compound, symmetry, theory, energy given off on taking up O2 by the RPA [eV per molecule]
arsenopyrite-type RuSbS, -, the RPA on a reaction (on r²SCAN's orbitals), 3.97
OsAsP, #10, the RPA on a reaction (on r²SCAN's orbitals), 5.27
Na₂HgTe₂, #72, the RPA on a reaction (on r²SCAN's orbitals), 4.52